{"compound": "Ni2PClBr2", "space_group": "Pmm2, no. 25", "method": "LDA", "magnetization M [μB/atom]": 0.19}